amorphous InGaZnO4 with a low mass density of 4.75 g cm⁻³, Zn atom (bonded to 4 O; 2.61 Å from the defect) at interstitial H (charge +1; as a hydroxyl; nearest metals Zn at 2.5 Å, In at 2.6 Å, Ga at 2.6 Å, Zn at 2.6 Å and Zn at 2.8 Å) by r2SCAN (remark: such values missed their lab check; a learned potential made the glass; includes a lasting rearrangement of the glass) → ⁶⁷Zn quadrupolar coupling constant C_Q 23.6 MHz, electric-field-gradient (EFG) asymmetry η 0.81